Relaxed structures from a DFT study of N on C's site near the interface of SiO2 on the polar faces of 4H-SiC

They can include metastable forms and reference structures, such as a clean host or a free molecule. Learned potentials proposed many of the starting structures, and made any amorphous part.

A periodic cell (C90H8NO63Si120, net moment 1 μB), relaxed in r2SCAN:
282
Lattice="11.0972 0 0 -0.4268 11.089 0 -0.8096 0.6209 25.9901" pbc="T T T"
C 4.059 4.636 0.499
C 4.931 1.635 0.642
C 3.169 7.627 0.622
C 7.959 1.043 0.73
C 0.971 5.303 0.721
C 6.156 6.865 0.695
C 8.274 9.029 0.696
C 10.849 0.113 0.757
C 1.885 2.383 0.753
C 10.012 3.053 0.778
C 7.031 3.891 0.772
C 9.182 6.068 0.808
C 0.182 8.291 0.796
C 5.302 9.818 0.777
C 2.316 10.562 0.752
Si 3.624 2.9 1.227
Si 2.752 5.854 1.164
Si 6.594 2.176 1.342
Si 5.736 5.132 1.288
Si 7.852 7.323 1.345
Si 4.875 8.087 1.327
Si 1.895 8.82 1.337
Si 7.032 10.323 1.263
Si 1.458 0.663 1.372
Si 0.604 3.581 1.376
Si 8.736 4.319 1.384
Si -0.226 6.587 1.428
Si 9.982 9.501 1.37
Si 4.032 11.044 1.356
Si 9.631 1.367 1.487
C 2.749 5.845 3.121
C 6.592 2.153 3.231
C 3.619 2.9 3.157
C 5.727 5.113 3.19
C 7.875 7.321 3.228
C 4.876 8.075 3.212
C 1.905 8.807 3.227
C 7.032 10.314 3.186
C 4.033 11.038 3.237
C 1.467 0.67 3.254
C 9.6 1.39 3.323
C 0.618 3.611 3.256
C 8.734 4.358 3.257
C -0.222 6.574 3.282
C 9.999 9.522 3.252
Si 5.308 3.389 3.837
Si 2.34 4.127 3.815
Si 7.437 5.596 3.849
Si 4.447 6.344 3.818
Si 1.496 7.074 3.846
Si 6.59 8.572 3.831
Si 6.169 0.431 3.856
Si 3.183 1.18 3.852
Si 0.208 1.898 3.913
Si 8.296 2.634 3.885
Si 10.444 4.846 3.886
Si 9.581 7.806 3.883
Si 3.606 9.31 3.863
Si 0.617 10.027 3.874
Si 8.726 10.752 3.891
C 5.311 3.384 5.741
C 2.343 4.126 5.731
C 7.441 5.598 5.742
C 4.452 6.347 5.724
C 1.493 7.076 5.743
C 6.589 8.567 5.731
C 6.168 0.42 5.753
C 3.182 1.175 5.758
C 0.198 1.9 5.788
C 8.293 2.634 5.769
C 10.442 4.852 5.766
C 9.584 7.809 5.766
C 3.607 9.311 5.762
C 0.62 10.031 5.769
C 8.725 10.757 5.772
Si 1.476 0.67 6.397
Si 9.577 1.397 6.383
Si 6.582 2.141 6.375
Si 3.612 2.894 6.384
Si 0.638 3.63 6.378
Si 8.727 4.364 6.37
Si 5.729 5.117 6.358
Si 2.761 5.846 6.377
Si -0.217 6.582 6.371
Si 7.863 7.33 6.362
Si 4.884 8.07 6.371
Si 1.906 8.801 6.389
Si 10.01 9.533 6.397
Si 7.017 10.279 6.389
Si 4.036 11.034 6.395
C 8.73 4.362 8.248
C 5.725 5.12 8.241
C -0.212 6.586 8.247
C 7.861 7.337 8.238
C 1.474 0.673 8.285
C 9.574 1.395 8.256
C 6.576 2.133 8.27
C 3.615 2.888 8.295
C 0.644 3.631 8.258
C 2.758 5.845 8.274
C 4.885 8.072 8.265
C 1.907 8.803 8.279
C 10.011 9.538 8.282
C 7.016 10.283 8.278
C 4.036 11.038 8.311
Si 6.992 3.87 8.838
Si 9.162 6.121 8.831
Si 7.872 0.917 8.912
Si 4.883 1.669 8.939
Si 1.905 2.4 8.921
Si 10.038 3.11 8.852
Si 4.034 4.62 8.917
Si 1.052 5.351 8.913
Si 6.162 6.84 8.899
Si 3.187 7.569 8.92
Si 0.199 8.305 8.912
Si 8.297 9.049 8.906
Si 5.316 9.789 8.923
Si 2.323 10.53 8.918
Si -0.668 11.268 8.91
C 10.055 3.095 10.714
C 6.977 3.851 10.688
C 9.158 6.123 10.679
C 7.851 0.93 10.821
N 4.894 1.725 10.826
C 1.926 2.402 10.827
C 4.043 4.605 10.823
C 1.051 5.343 10.822
C 6.157 6.841 10.793
C 3.189 7.558 10.816
C 0.198 8.299 10.8
C 8.296 9.05 10.801
C 5.334 9.791 10.813
C 2.301 10.538 10.797
C -0.679 11.28 10.803
Si 8.733 4.358 11.106
Si 1.462 0.678 11.42
Si 6.597 2.175 11.439
Si 5.771 5.109 11.396
Si -0.258 6.567 11.406
Si 7.873 7.304 11.398
Si 1.924 8.804 11.448
Si 10.015 9.541 11.406
Si 7.022 10.281 11.448
Si 9.574 1.431 11.46
Si 3.605 2.908 11.49
Si 0.611 3.624 11.463
Si 2.763 5.845 11.46
Si 4.868 8.091 11.496
Si 3.967 10.789 11.578
C 8.732 4.34 12.829
C 1.47 0.677 13.276
C 5.812 5.08 13.276
C -0.291 6.53 13.309
C 7.899 7.272 13.296
C 1.855 8.791 13.316
C 10.008 9.562 13.275
C 7.014 10.28 13.336
C 9.573 1.454 13.435
C 6.596 2.172 13.355
C 3.589 2.912 13.433
C 0.562 3.623 13.415
C 2.781 5.86 13.366
C 4.925 8.048 13.429
C 4.014 10.991 13.444
Si 7.63 5.441 13.807
Si 8.344 2.878 13.875
Si 10.189 4.791 13.859
Si 4.555 6.299 13.939
Si 1.411 7.07 13.915
Si 9.594 7.817 13.859
Si 0.609 10.041 13.905
Si 8.722 10.777 13.939
Si 6.162 0.431 13.972
Si 3.159 1.153 13.973
Si 0.217 1.873 14.004
Si 5.341 3.411 13.958
Si 2.247 4.195 14.036
Si 6.659 8.523 13.981
Si 3.548 9.207 14.019
C 8.703 4.399 15.154
H 1.256 7.119 15.363
O 9.539 7.952 15.492
O 6.084 0.448 15.589
O 2.945 1.056 15.604
O 5.5 3.604 15.592
O 4.783 6.143 15.569
O 6.99 8.571 15.615
O 0.668 10.222 15.55
O 8.734 10.528 15.573
O 0.416 1.664 15.667
O 2.015 4.458 15.661
O 3.313 8.912 15.651
Si 8.49 9.017 16.145
Si 1.526 0.555 16.236
H 8.678 4.432 16.24
Si 5.183 4.89 16.529
H 10.391 1.74 17.1
Si 2.404 5.111 17.104
O 2.444 6.727 17.115
Si 3.073 8.231 17.113
Si 6.222 0.751 17.154
O 7.444 1.793 17.329
O 3.883 4.543 17.425
O 4.881 1.458 17.749
O 6.281 5.254 17.653
O 8.763 8.97 17.712
O 4.536 8.173 17.792
O 1.23 11.505 17.836
O 6.072 10.406 17.872
O 10.01 1.519 17.962
O 2.081 9.092 18.068
O 1.496 4.554 18.324
Si 8.606 2.156 18.392
O 8.736 3.777 18.518
Si 5.575 9.06 18.636
O 8.957 6.487 18.701
Si 8.393 7.992 18.942
Si 1.479 10.317 18.941
O 6.781 8.061 19.037
Si 4.556 2.209 19.154
O 2.993 2.589 19.299
Si 5.887 5.029 19.253
O 5.49 3.476 19.431
Si 8.709 5.081 19.483
O 0.061 10.018 19.649
Si 1.879 3.692 19.658
H 4.838 5.932 19.716
O 8.153 1.46 19.784
O 4.858 9.54 19.99
O 7.233 5.23 20.133
O 0.524 2.99 20.206
O 2.508 10.656 20.169
O 4.976 1.149 20.292
O 9.042 8.594 20.282
O 9.805 4.873 20.646
Si 4.06 10.752 20.673
Si 10.089 9.699 20.817
O 2.428 4.654 20.875
Si 8.665 1.172 21.283
Si -0.519 3.605 21.299
O 9.253 10.994 21.313
O 9.515 2.483 21.735
O 1.051 6.706 21.75
O -0.231 9.035 22.076
O 7.347 0.932 22.215
Si 1.649 5.254 22.172
O 4.518 10.661 22.227
O 0.408 4.225 22.5
Si 0.194 7.644 22.754
Si 5.619 11.522 23.067
O 9.965 6.802 23.199
O 2.533 5.518 23.504
O 5.216 1.57 23.829
O 1.141 7.92 24.045
O 8.832 4.465 24.095
O 4.108 3.703 24.22
O 9.766 2.037 24.316
O 5.082 5.992 24.308
O 3.936 8.184 24.265
O 6.678 8.248 24.275
O 2.387 10.119 24.33
O 8.707 10.38 24.329
O 6.157 10.655 24.309
O -0.002 11.239 24.328
O 2.617 1.588 24.363
Si 9.591 5.882 24.466
Si 3.679 5.18 24.602
Si 4.072 2.207 24.747
Si 5.321 7.516 24.816
Si 2.441 8.564 24.762
Si 7.315 9.673 24.833
Si 1.498 11.322 24.899
Si 9.632 11.629 24.883
Si 8.797 3.127 25.04
O 7.443 2.146 25.32
O -0.093 5.667 25.28
O 8.549 6.768 25.349
H 0.993 3.016 25.647
H 6.253 4.5 25.667
H -0.645 8.864 25.691
H 4.459 10.449 25.675

A periodic cell (C90H8NO63Si120, charge +1), relaxed in r2SCAN:
282
Lattice="11.0972 0 0 -0.4268 11.089 0 -0.8096 0.6209 25.9901" pbc="T T T"
C 4.059 4.634 0.501
C 4.93 1.633 0.643
C 3.169 7.624 0.623
C 7.959 1.04 0.731
C 0.97 5.3 0.722
C 6.156 6.862 0.696
C 8.274 9.026 0.697
C 10.849 0.111 0.758
C 1.884 2.381 0.755
C 10.011 3.05 0.781
C 7.031 3.888 0.774
C 9.182 6.065 0.81
C 0.182 8.288 0.799
C 5.301 9.815 0.779
C 2.316 10.559 0.753
Si 3.625 2.897 1.225
Si 2.752 5.852 1.161
Si 6.593 2.173 1.339
Si 5.736 5.129 1.285
Si 7.852 7.32 1.343
Si 4.875 8.084 1.324
Si 1.895 8.817 1.334
Si 7.032 10.32 1.26
Si 1.457 0.659 1.37
Si 0.604 3.578 1.375
Si 8.736 4.316 1.382
Si -0.226 6.584 1.428
Si 9.981 9.498 1.368
Si 4.031 11.041 1.353
Si 9.632 1.363 1.487
C 2.749 5.841 3.124
C 6.592 2.15 3.233
C 3.618 2.897 3.16
C 5.727 5.11 3.192
C 7.874 7.317 3.231
C 4.876 8.071 3.214
C 1.904 8.804 3.229
C 7.032 10.31 3.187
C 4.033 11.035 3.239
C 1.467 0.667 3.256
C 9.6 1.387 3.327
C 0.618 3.608 3.26
C 8.734 4.354 3.26
C -0.222 6.57 3.285
C 9.998 9.52 3.254
Si 3.182 1.177 3.847
Si 5.308 3.386 3.833
Si 2.34 4.124 3.813
Si 7.437 5.593 3.846
Si 4.447 6.34 3.815
Si 1.496 7.07 3.843
Si 6.59 8.57 3.827
Si 6.169 0.427 3.851
Si 0.208 1.894 3.912
Si 8.296 2.631 3.882
Si 10.444 4.843 3.884
Si 9.581 7.803 3.88
Si 3.605 9.306 3.857
Si 0.617 10.024 3.871
Si 8.725 10.749 3.889
C 5.311 3.38 5.744
C 2.343 4.123 5.737
C 7.441 5.595 5.744
C 4.452 6.343 5.727
C 1.493 7.072 5.747
C 6.589 8.564 5.733
C 6.168 0.416 5.754
C 3.182 1.172 5.76
C 0.198 1.896 5.792
C 8.293 2.63 5.773
C 10.442 4.848 5.769
C 9.584 7.806 5.768
C 3.606 9.305 5.762
C 0.62 10.028 5.772
C 8.723 10.754 5.776
Si 1.477 0.666 6.395
Si 9.577 1.393 6.38
Si 6.582 2.137 6.368
Si 3.613 2.891 6.377
Si 0.637 3.627 6.376
Si 8.726 4.361 6.368
Si 5.729 5.113 6.353
Si 2.762 5.844 6.377
Si -0.218 6.578 6.366
Si 7.864 7.327 6.357
Si 4.884 8.067 6.364
Si 1.905 8.797 6.383
Si 10.009 9.53 6.392
Si 7.015 10.275 6.387
Si 4.035 11.028 6.38
C 5.726 5.115 8.245
C -0.213 6.582 8.249
C 7.861 7.334 8.238
C 1.475 0.67 8.292
C 9.573 1.392 8.259
C 6.575 2.127 8.275
C 3.616 2.883 8.302
C 0.644 3.628 8.261
C 8.729 4.358 8.253
C 2.759 5.842 8.283
C 4.885 8.068 8.267
C 1.906 8.799 8.282
C 10.009 9.536 8.283
C 7.013 10.28 8.286
C 4.034 11.027 8.303
Si 6.992 3.867 8.835
Si 9.161 6.117 8.828
Si 7.875 0.913 8.911
Si 4.882 1.653 8.901
Si 1.902 2.398 8.92
Si 10.038 3.106 8.851
Si 4.036 4.616 8.914
Si 1.051 5.348 8.911
Si 6.165 6.837 8.888
Si 3.188 7.567 8.916
Si 0.196 8.302 8.901
Si 8.297 9.046 8.903
Si 5.313 9.783 8.917
Si 2.322 10.523 8.911
Si -0.67 11.265 8.907
C 10.053 3.093 10.716
C 6.967 3.842 10.691
C 9.157 6.12 10.68
C 7.855 0.926 10.827
C 1.923 2.401 10.831
C 4.046 4.594 10.827
C 1.052 5.343 10.825
C 6.163 6.838 10.789
C 3.194 7.566 10.826
C 0.194 8.301 10.796
C 8.292 9.048 10.802
C 5.305 9.806 10.827
C 2.333 10.541 10.804
C -0.677 11.277 10.803
N 4.878 1.653 10.868
Si 8.733 4.355 11.109
Si 1.46 0.675 11.421
Si 5.771 5.104 11.402
Si -0.26 6.563 11.408
Si 7.88 7.302 11.4
Si 1.896 8.798 11.429
Si 10.01 9.543 11.408
Si 9.582 1.43 11.465
Si 6.622 2.175 11.46
Si 3.583 2.917 11.511
Si 0.604 3.625 11.467
Si 2.76 5.843 11.466
Si 4.897 8.065 11.475
Si 7.022 10.278 11.455
Si 4.013 10.981 11.488
C 8.732 4.34 12.832
C 1.47 0.678 13.273
C 5.812 5.085 13.277
C -0.289 6.535 13.309
C 7.897 7.273 13.296
C 1.875 8.8 13.301
C 10.012 9.56 13.276
C 7.017 10.282 13.339
C 9.577 1.454 13.441
C 6.599 2.175 13.368
C 3.588 2.913 13.447
C 0.562 3.626 13.417
C 2.782 5.86 13.369
C 4.917 8.06 13.415
C 4.018 10.997 13.387
Si 7.632 5.441 13.812
Si 8.352 2.882 13.89
Si 10.19 4.794 13.864
Si 4.553 6.303 13.94
Si 1.416 7.075 13.91
Si 9.592 7.817 13.866
Si 0.612 10.046 13.902
Si 8.727 10.777 13.948
Si 6.167 0.427 13.974
Si 3.152 1.147 13.97
Si 0.221 1.875 14.009
Si 5.344 3.42 13.971
Si 6.661 8.528 13.983
Si 3.551 9.214 14.043
Si 2.24 4.201 14.053
C 8.707 4.404 15.159
H 1.256 7.153 15.356
O 9.535 7.951 15.494
O 0.67 10.218 15.544
O 6.043 0.451 15.583
O 2.957 1.03 15.597
O 5.501 3.622 15.598
O 4.8 6.164 15.563
O 6.987 8.569 15.611
O 8.731 10.524 15.577
O 0.432 1.664 15.664
O 2.001 4.472 15.666
O 3.326 8.954 15.657
Si 1.532 0.549 16.241
H 8.684 4.438 16.245
Si 8.485 9.014 16.155
Si 5.187 4.913 16.537
H 10.4 1.765 17.117
Si 2.398 5.132 17.111
O 2.444 6.749 17.086
Si 3.078 8.248 17.123
Si 6.218 0.75 17.155
O 7.447 1.785 17.31
O 3.879 4.568 17.416
O 6.281 5.276 17.658
O 8.758 8.966 17.718
O 4.88 1.454 17.753
O 4.543 8.177 17.783
O 1.229 11.508 17.836
O 6.08 10.4 17.853
O 10.006 1.519 17.965
O 2.087 9.108 18.067
O 1.496 4.58 18.332
Si 8.598 2.154 18.39
O 8.723 3.777 18.509
Si 5.579 9.066 18.637
O 8.952 6.483 18.695
Si 8.392 7.986 18.951
O 6.779 8.064 19.044
Si 1.475 10.324 18.952
Si 4.554 2.215 19.155
O 2.992 2.605 19.28
Si 5.889 5.037 19.26
O 5.493 3.481 19.412
Si 8.709 5.078 19.482
O 0.057 10.016 19.647
Si 1.88 3.703 19.661
H 4.836 5.935 19.724
O 8.14 1.457 19.778
O 4.85 9.557 19.975
O 7.235 5.231 20.137
O 0.527 2.992 20.199
O 2.502 10.665 20.177
O 4.965 1.162 20.3
O 9.046 8.585 20.286
O 9.809 4.87 20.637
Si 4.056 10.762 20.678
Si 10.087 9.697 20.821
O 2.431 4.657 20.879
Si 8.66 1.17 21.278
Si -0.517 3.602 21.296
O 9.246 10.992 21.305
O 9.514 2.48 21.725
O 1.051 6.706 21.752
O -0.229 9.037 22.078
O 7.346 0.932 22.214
Si 1.648 5.255 22.175
O 4.52 10.659 22.227
O 0.408 4.223 22.497
Si 0.193 7.645 22.756
Si 5.62 11.52 23.07
O 9.964 6.802 23.201
O 2.53 5.517 23.508
O 5.215 1.566 23.833
O 1.139 7.919 24.049
O 8.83 4.464 24.098
O 4.108 3.701 24.222
O 9.765 2.034 24.314
O 5.082 5.988 24.312
O 3.936 8.181 24.267
O 6.679 8.244 24.277
O 2.39 10.118 24.333
O 8.708 10.375 24.33
O 6.158 10.652 24.311
O -0.002 11.236 24.33
O 2.615 1.587 24.366
Si 9.59 5.881 24.467
Si 3.679 5.178 24.602
Si 4.071 2.205 24.746
Si 5.322 7.513 24.815
Si 2.441 8.562 24.761
Si 7.316 9.669 24.831
Si 1.498 11.319 24.898
Si 9.631 11.626 24.88
Si 8.796 3.124 25.039
O 7.444 2.142 25.324
O -0.094 5.662 25.283
O 8.552 6.768 25.353
H 0.993 3.013 25.649
H 6.253 4.497 25.669
H -0.646 8.861 25.693
H 4.459 10.446 25.676

A periodic cell (C90H8NO63Si120, charge +1), relaxed in HSE06:
282
Lattice="11.0972 0 0 -0.4268 11.089 0 -0.8096 0.6209 25.9901" pbc="T T T"
C 4.057 4.633 0.515
C 3.166 7.624 0.64
C 7.962 1.047 0.745
C 4.933 1.633 0.661
C 0.968 5.3 0.735
C 6.153 6.863 0.716
C 8.271 9.032 0.714
C 10.849 0.114 0.782
C 1.885 2.381 0.776
C 10.012 3.051 0.807
C 7.03 3.891 0.793
C 9.183 6.068 0.817
C 0.181 8.29 0.819
C 5.303 9.817 0.795
C 2.316 10.561 0.775
Si 3.627 2.898 1.241
Si 2.75 5.851 1.178
Si 5.733 5.13 1.301
Si 4.873 8.086 1.34
Si 7.032 10.327 1.279
Si 1.458 0.661 1.392
Si 6.595 2.176 1.361
Si 0.605 3.579 1.396
Si 8.736 4.319 1.4
Si -0.227 6.584 1.446
Si 7.851 7.322 1.356
Si 1.894 8.819 1.353
Si 9.979 9.5 1.386
Si 4.032 11.044 1.371
Si 9.632 1.365 1.51
C 2.749 5.842 3.135
C 6.592 2.151 3.25
C 3.619 2.898 3.173
C 5.725 5.111 3.205
C 7.874 7.319 3.241
C 4.875 8.073 3.227
C 1.904 8.805 3.244
C 7.032 10.313 3.201
C 1.467 0.668 3.274
C 9.6 1.388 3.346
C 0.619 3.609 3.277
C 8.734 4.357 3.275
C -0.222 6.571 3.301
C 9.998 9.521 3.269
C 4.033 11.036 3.253
Si 5.308 3.388 3.845
Si 2.341 4.125 3.825
Si 4.446 6.342 3.825
Si 6.59 8.572 3.836
Si 6.17 0.428 3.864
Si 3.183 1.179 3.859
Si 0.209 1.895 3.926
Si 8.296 2.633 3.895
Si 10.444 4.844 3.896
Si 7.436 5.595 3.856
Si 1.496 7.071 3.854
Si 9.58 7.803 3.89
Si 3.605 9.308 3.869
Si 0.617 10.025 3.883
Si 8.724 10.749 3.902
C 2.344 4.124 5.744
C 4.452 6.344 5.733
C 6.588 8.565 5.739
C 6.168 0.417 5.762
C 3.182 1.173 5.768
C 0.199 1.896 5.802
C 8.293 2.631 5.782
C 5.311 3.381 5.752
C 10.442 4.848 5.778
C 7.441 5.596 5.751
C 1.494 7.072 5.753
C 9.584 7.806 5.775
C 3.606 9.307 5.77
C 0.62 10.028 5.78
C 8.722 10.753 5.785
Si 1.477 0.666 6.4
Si 9.577 1.393 6.383
Si 6.581 2.137 6.374
Si 3.613 2.891 6.383
Si 0.639 3.628 6.38
Si 8.726 4.362 6.371
Si 5.729 5.114 6.356
Si 2.762 5.845 6.381
Si -0.217 6.578 6.369
Si 7.864 7.328 6.359
Si 4.885 8.068 6.368
Si 1.905 8.797 6.388
Si 10.009 9.53 6.397
Si 7.015 10.275 6.392
Si 4.036 11.029 6.386
C 5.725 5.115 8.245
C -0.211 6.582 8.248
C 7.861 7.334 8.237
C 1.476 0.67 8.294
C 9.573 1.391 8.259
C 6.575 2.126 8.277
C 3.616 2.883 8.305
C 0.646 3.628 8.261
C 8.73 4.357 8.255
C 2.76 5.842 8.283
C 4.885 8.068 8.267
C 1.907 8.798 8.283
C 10.01 9.535 8.284
C 7.013 10.28 8.288
C 4.034 11.028 8.306
Si 10.04 3.105 8.846
Si 6.991 3.866 8.83
Si 9.162 6.118 8.822
Si 7.876 0.913 8.91
Si 4.882 1.653 8.905
Si 1.903 2.398 8.919
Si 4.036 4.615 8.913
Si 1.052 5.347 8.909
Si 6.165 6.837 8.885
Si 3.189 7.567 8.914
Si 0.196 8.301 8.899
Si 8.297 9.045 8.9
Si 5.313 9.782 8.916
Si 2.323 10.523 8.911
Si -0.669 11.265 8.905
C 10.056 3.09 10.708
C 6.965 3.841 10.682
C 9.159 6.12 10.67
C 7.855 0.925 10.822
C 1.924 2.4 10.826
C 4.047 4.592 10.82
C 1.053 5.34 10.819
C 6.163 6.839 10.782
C 3.195 7.565 10.82
C 0.195 8.299 10.79
C 8.292 9.047 10.796
C 5.305 9.806 10.822
C 2.334 10.541 10.8
C -0.678 11.276 10.797
N 4.878 1.653 10.862
Si 8.734 4.353 11.087
Si 1.46 0.673 11.411
Si 5.772 5.104 11.392
Si -0.259 6.561 11.397
Si 7.882 7.3 11.388
Si 1.898 8.797 11.42
Si 10.011 9.541 11.397
Si 7.022 10.277 11.446
Si 9.582 1.429 11.458
Si 6.621 2.174 11.451
Si 3.585 2.915 11.504
Si 0.605 3.623 11.459
Si 2.762 5.841 11.456
Si 4.897 8.064 11.468
Si 4.014 10.982 11.482
C 8.733 4.337 12.808
C 1.469 0.677 13.261
C 5.816 5.084 13.263
C -0.288 6.529 13.294
C 7.898 7.268 13.28
C 1.876 8.797 13.289
C 10.013 9.557 13.262
C 7.017 10.28 13.328
C 9.575 1.451 13.428
C 6.6 2.175 13.356
C 3.588 2.912 13.437
C 0.561 3.623 13.406
C 2.784 5.858 13.355
C 4.918 8.059 13.402
C 4.019 10.996 13.381
Si 10.189 4.79 13.841
Si 7.636 5.437 13.789
Si 9.593 7.813 13.847
Si 8.353 2.881 13.867
Si 4.555 6.301 13.923
Si 1.417 7.071 13.893
Si 0.612 10.044 13.886
Si 8.728 10.771 13.933
Si 6.169 0.428 13.966
Si 3.15 1.145 13.959
Si 0.22 1.872 13.997
Si 5.346 3.422 13.957
Si 2.239 4.201 14.039
Si 6.665 8.524 13.964
Si 3.551 9.211 14.033
C 8.709 4.401 15.126
H 1.259 7.144 15.34
O 4.803 6.162 15.544
O 9.538 7.942 15.472
O 0.668 10.216 15.524
O 6.054 0.462 15.573
O 2.948 1.027 15.582
O 0.428 1.657 15.649
O 5.504 3.628 15.579
O 1.997 4.478 15.65
O 6.994 8.56 15.587
O 3.325 8.949 15.645
O 8.734 10.509 15.557
Si 8.488 9 16.131
Si 1.526 0.542 16.223
H 8.689 4.435 16.211
Si 5.185 4.914 16.519
Si 6.215 0.753 17.148
H 10.398 1.784 17.105
Si 2.397 5.137 17.092
O 2.443 6.752 17.064
Si 3.072 8.249 17.111
O 7.449 1.774 17.32
O 3.876 4.572 17.392
O 6.271 5.272 17.646
O 4.881 1.463 17.74
O 8.754 8.943 17.693
O 4.528 8.191 17.788
O 6.061 10.402 17.843
O 1.223 11.491 17.817
O 10.009 1.539 17.952
O 2.07 9.097 18.052
O 1.504 4.594 18.32
Si 8.601 2.156 18.39
O 8.711 3.779 18.502
Si 5.573 9.071 18.635
O 8.943 6.478 18.704
Si 8.386 7.983 18.938
Si 1.472 10.316 18.94
O 6.775 8.072 19.031
Si 4.544 2.219 19.141
Si 5.876 5.036 19.246
O 2.985 2.612 19.264
O 5.477 3.485 19.403
Si 8.693 5.071 19.482
Si 1.881 3.715 19.648
H 4.825 5.937 19.709
O 0.063 10.016 19.654
O 8.163 1.462 19.782
O 4.863 9.564 19.981
O 7.218 5.226 20.127
O 0.526 3.01 20.181
O 2.51 10.653 20.154
O 4.949 1.166 20.283
O 9.044 8.59 20.264
O 9.783 4.849 20.643
Si 4.056 10.767 20.669
Si 10.087 9.687 20.817
O 2.433 4.662 20.869
Si 8.671 1.163 21.281
Si -0.514 3.596 21.289
O 9.242 10.975 21.306
O 9.544 2.457 21.732
O 1.056 6.697 21.766
O -0.24 9.012 22.072
O 7.349 0.936 22.209
Si 1.656 5.245 22.174
O 4.52 10.68 22.218
O 0.416 4.215 22.483
Si 0.197 7.634 22.766
Si 5.624 11.527 23.066
O 9.976 6.79 23.226
O 2.536 5.492 23.51
O 5.222 1.565 23.844
O 8.831 4.463 24.133
O 1.147 7.921 24.051
O 4.124 3.7 24.248
O 9.754 2.034 24.341
O 5.075 5.996 24.33
O 3.933 8.188 24.29
O 6.676 8.247 24.308
O 6.164 10.653 24.301
O 2.625 1.587 24.389
O 2.381 10.12 24.355
O 8.711 10.379 24.362
O -0.002 11.252 24.357
Si 9.593 5.878 24.493
Si 3.679 5.174 24.614
Si 4.081 2.203 24.762
Si 5.315 7.517 24.837
Si 2.438 8.565 24.777
Si 7.313 9.676 24.848
Si 1.498 11.325 24.921
Si 9.63 11.631 24.907
Si 8.795 3.123 25.07
O -0.098 5.665 25.316
O 7.444 2.146 25.362
O 8.558 6.766 25.378
H 0.993 3.01 25.672
H 6.251 4.498 25.689
H -0.647 8.865 25.715
H 4.464 10.45 25.692
